Crystal & Symmetry & Case & Method & E$_{form}$ [eV] \\
\hline
ordered Zr$_{0.5}$Ti$_{0.5}$Ge$_{2}$O$_{6}$ & #5 & point defect V$_\text{O}^{0}$ (site 3 of 6), supercell size: 36 atoms, reference: pure elements & HSE06 & 3.9 \\